Calculations on BiCuOS (C2221) with DFT-r2SCAN yield an average Bader charge of Bi of 1.80 e, an average Bader charge of Cu of 0.36 e, an average Bader charge of O of -1.23 e and an average Bader charge of S of -0.93 e.
With r2SCAN+rVV10, we obtain for LaIn2Bi (P4/mmm) a worst-axis ρ0λ of 13.4 ×10⁻¹⁶ Ω m².
With r2SCAN+rVV10, we obtain for C22H22Cl2CuN2O8S2 (P-1, triclinic) a main component Vzz of the EFG tensor at N of -4.82 ×10²¹ V/m², a ηQ(N) of 0.17, an abs(CQ) for N of 2.38 MHz, a highest nuclear quadrupole resonance frequency of nitrogen of 1.89 MHz, a main component Vzz of the EFG tensor at Cu of -10.7 ×10²¹ V/m² and a ηQ(Cu) of 0.12.
Calculations on Rb4OTe (Cmcm, orthorhombic) with r2SCAN+rVV10 shifted to the HSE06 gap yield an index of refraction for a-polarized light (589 nm) of 1.96, a refractive index along the b axis at 589 nm of 2.06 and a RI at 589 nm (along c) of 2.06.
Calculations on Bi3S4 (R-3m) with r2SCAN+rVV10 yield a real part of the relative permittivity at 633 nm of 13 and an imaginary dielectric function ε2(633 nm) of 4.1.
Calculations on Au3InGa7 (R-3c, rhombohedral) with DFT-r2SCAN yield a plasma energy ħω_p of 4.97 eV, a r.m.s. Fermi speed of 6.90 ×10⁵ m/s, a ρλ of 14.7 ×10⁻¹⁶ Ω m², a minimum unscreened plasma frequency of 4.89 eV, an ωp,max of 5.01 eV and a resistivity–mean free path product along the best axis of 14.3 ×10⁻¹⁶ Ω m².
Calculations on CaRh6In5 (Cmmm, orthorhombic) with DFT-r2SCAN yield a NN Rh–In separation of 2.73 Å and a NN Ca–Rh separation of 2.85 Å.
With DFT-r2SCAN, we obtain for Nb12MoO33 (P1, triclinic) a C24 of -45.5 GPa, a C25 of -0.3 GPa, a C26 of -0.2 GPa, a C34 of 48.5 GPa, a C35 of -0.1 GPa and a C36 of 0.1 GPa.
With DFT-r2SCAN, we obtain for Rb2Zn3O4 (C2/c, monoclinic) a C11 of 102 GPa, a C12 of 36.6 GPa, a C13 of 38.2 GPa, a C22 of 98.7 GPa, a C23 of 56.9 GPa and a C33 of 117 GPa.
With DFT-r2SCAN, we obtain for MnPt12Sn3 (P4/mmm, tetragonal) a NN Mn–Pt separation of 2.77 Å, a nearest-neighbour spacing d(Pt–Pt) of 2.77 Å and a NN Pt–Sn separation of 2.82 Å.
Calculations on C12H10Br2CdN4S2 (C2/c, monoclinic) with r2SCAN+rVV10 yield a K0 of 21 GPa.
With r2SCAN+rVV10, we obtain for CrTa2Te6 (P-1, triclinic) a K0 of 27 GPa.
Calculations on TlMnZrF7 (Cmcm) with r2SCAN+U yield a Pugh ratio (K/G) of 2.55, a speed of longitudinal sound waves of 4.49 km s⁻¹, a shear sound velocity of 2.28 km s⁻¹, a mean sound speed of 2.55 km s⁻¹, a θ_Debye of 307 K and a theoretical minimum κL of 0.82 W m⁻¹ K⁻¹.
Calculations on La2Nb2O5S2 (I4/mmm, tetragonal) with DFT-r2SCAN yield a slope of ln(magnetic moment) vs. ln(volume) of 0.48 and a bulk modulus −V(∂P/∂V) of 129 GPa.
With DFT-r2SCAN, we obtain for HfRh5Ga4 (P4/mmm, tetragonal) an average QTAIM atomic volume of Hf of 13.1 Å3, an average QTAIM atomic volume of Rh of 17.1 Å3 and an average QTAIM atomic volume of Ga of 10.9 Å3.
With DFT-r2SCAN, we obtain for Sc4SbN2S (P-6m2, hexagonal) a reflectivity for light of wavelength 450 nm of 33 %, a reflectivity for light of wavelength 550 nm of 50 %, a reflectivity for light of wavelength 633 nm of 56 % and a reflectivity for light of wavelength 650 nm of 56 %.